Simulation summary

r2SCAN run on triclinic Cu₅O₂(AsO₄)₂ [P1̄] finished: magnetic moment = 0.00 μB per atom
r2SCAN run on La4Ni3Zn [Pmm2] finished: magnetic moment = 0.00 μB per atom